{"formula": "triclinic Cl8H2RbSb", "sg": "P-1", "xc": "r2SCAN+rVV10", "electron effective mass at 2° from [1−10] [m0]": 1.9, "electron effective mass at 11° from [11−1] [m0]": 12, "electron effective mass at 15° from [111] [m0]": 20}
{"formula": "tetragonal Co2Hf3Ir", "sg": "P4/mmm", "xc": "r2SCAN", "interband imaginary permittivity ε″ at 0.5 eV": 50, "interband imaginary permittivity ε″ at 0.75 eV": 26, "interband imaginary permittivity ε″ at 1 eV": 19, "interband imaginary permittivity ε″ at 1.25 eV": 18, "interband imaginary permittivity ε″ at 1.5 eV": 13, "interband imaginary permittivity ε″ at 2 eV": 14}